[TPSS] wolframite indium orthotantalate (001), 5.2 Å thick layer (remark: doubtful: it includes the strain energy of another functional's geometry): surface energy σ = 1.21 J/m^2
[r²SCAN] Cs3IrH6 (Fm-3m, #225): heat of formation = -0.44 eV/atom
[HSE] MgTl2SnTe4 (I-42m, #121): unit-cell parameter a = 8.642 angstrom, length of lattice vector c = 7.210 angstrom
[GGA-PBEsol] ordered ZnSi0.75Ge0.25O3 (P-1, #2): mean high-frequency relative permittivity = 4.241, zero-frequency electronic refractive index (directional average) = 2.059
[GGA-PBEsol] Sc2MoO6 (001) (P42/mnm, #136), 4.6 Å thick layer: calculated band gap = 1.91 eV
[EAM (force field)] Co2PdPtNi8 (C2/m, #12): V/N = 11.5 Å3/atom
[r²SCAN] Ta7NbN8 (P-6m2): D_calc = 14.40 g/cc, average distance from each atom to its closest neighbor = 2.204 angstrom, unit-cell parameter a = 5.901 angstrom, length of lattice vector c = 5.626 angstrom, average nearest-neighbor distance around Nb (CN = 6) = 2.223 angstrom, average nearest-neighbor distance around Ta (CN = 6) = 2.207 angstrom
[r²SCAN] ordered InAs0.8Sb0.2 (100) (Imm2, #44), 8.7 Å thick layer: surface energy σ = 0.52 J/m^2
[r²SCAN] PdAgSn2 (P-3m1, #164): V/N = 21.5 Å3/atom
[r²SCAN] NiAlNO (101) (P4/nmm, #129), 9.4 Å thick layer: surface energy σ = 0.78 J/m^2
[BEEF-vdW] Sc4RhPd2Au (10-10) (R-3m, #166), 6.7 Å thick layer: density of electronic states g(E) within roughly 0.2 eV on either side of the Fermi level = 0.794 states/eV per atom
[r²SCAN+rVV10] ThNiPb (110) (F-43m, #216), 7.0 Å thick layer: calculated band gap = 0.00 eV
[r²SCAN+rVV10] h-boron nitride (P63/mmc, #194), Fe-on-B substitution (Fe_B), 1 out of 24: unit-cell parameter a = 2.516 angstrom, length of lattice vector c = 6.631 angstrom, average distance from the impurity site to the 3 nearest atoms = 1.838 angstrom, relative change in volume per atom = 2.856 %
[HSE03] Pd3AsSe (001) (C2/m, #12), 6.4 Å thick layer (remark: doubtful: it includes the strain energy of another functional's geometry): surface energy σ = 0.26 J/m^2
[GGA-PBEsol] 15R-zinc(II) sulfide (11-20) (R3m, #160), 3.8 Å thick layer: calculated minimum direct band gap = 2.986 eV [experiment: bulk ZnS (cubic, F-43m): band gap = 3.8 eV (single crystal)]
[r²SCAN+D3(BJ)] ZrPt2S2Se4 (Cm, #8), Sb-on-S substitution (Sb_S) (next to 1 Pt and 2 Zr), 12.5% Sb doping: calculated E_gap (HOMO-LUMO) = 0.059 eV
[HSE12s] MgCuP (11-20) (P63mc, #186), 3.9 Å thick layer: calculated band gap = 0.87 eV
[HSE] CuIn2PSe2 (I-4m2), Zn substituting for Cu, 1 in 5: energy of substitution = 0.32 eV
[HSE] MgHfZn11 (P-1), Al substituting for Zn (next to 10 Zn), 1 in 22: energy of substitution = 0.18 eV
[r²SCAN] Ti4Rh5Al (110) (P4/mmm, #123), 4.1 Å thick layer: calculated band gap = 0.00 eV
[GGA-PBEsol] Pd2Au3In (Fddd), neutral Au interstitial, 36-atom cell: density of electronic states g(E) within roughly 0.4 eV on either side of the Fermi level = 0.345 states/eV per atom
[GGA-PBEsol] RhCu3Ga3 (0001) (P63/m, #176), 4.1 Å thick layer: surface energy σ = 1.27 J/m^2
[GGA-PBEsol] ordered PbS0.25Se0.5Te0.25 (R3m, #160), Na-on-Pb substitution (Na_Pb) (next to 3 Se and 3 Te), 1 out of 16: energy of substitution = -0.44 eV
[LDA] SbP3 (R3): elastic constant C44 = 40.64 GPa, Poisson's ratio from the Hill-averaged bulk and shear moduli = 0.321, longitudinal wave velocity of the polycrystalline aggregate = 3.985 km s⁻¹, v_t (polycrystal) = 2.046 km s⁻¹, θ_D^el = 245.7 K
[r²SCAN] Rb2K2HClBr2 (P2/m, #10) (remark: doubtful): m_h* (harmonic average over directions) = 4.309 mₑ
[LDA] Ba2TiMnSe6 (P-3m1, #164) (remark: not the ground state): density of electronic states g(E) within roughly 0.2 eV on either side of the Fermi level = 0.345 states/eV per atom, near-E_F spin polarization = -8.58 %, maximum local spin moment = 2.709 Bohr magnetons
[HISS+SOC] LaCoN3 (100) (P-1, #2), 4.0 Å thick layer: E_vac − E_VBM = 4.31 eV
[HSE] ordered Sn0.125Ge0.3125Si0.5625 (P1, #1): calculated largest spacing between adjacent energy levels near the Fermi level = 0.731 eV, calculated E_gap (HOMO-LUMO) = 0.731 eV
[AM05] ordered Sr0.5Ca0.5CuP (P-3m1, #164), neutral Ca-on-Cu antisite defect (Ca_Cu), 24-atom supercell, elemental reference states (remark: doubtful: it includes the strain energy of another functional's geometry): defect formation energy = 1.49 eV
[r²SCAN] YV2Pd9 (P4/mmm): maximum local spin moment = 1.620 Bohr magnetons
[HISS] Hf3Au2CuAl3 (P-62m, #189): density of electronic states g(E) within roughly 0.2 eV on either side of the Fermi level = 0.235 states/eV per atom
[r²SCAN+SOC] Ti6NbMoC4 (R3m, #160), Pb-on-Ti substitution (Pb_Ti) (site 1 of 2), 1 out of 12 (remark: doubtful: it includes the strain energy of another functional's geometry): energy of substitution = 3.53 eV